Calculated properties

According to r2SCAN+rVV10 with HSE06 band edges, TaS2 (0001) on InGaZnO4 (11-20) (remark: this method failed a lab check: a barrier's change between two metals on one substrate) has a barrier height ΦBn of 1.93 eV and a barrier height ΦBp of 1.06 eV.